Simulation summary

SmB3O6 in C2
functional: r2SCAN
formation energy: -2.91 eV per atom

Ru2NbSn in Fm-3m
functional: PBE
formation energy: -0.21 eV per atom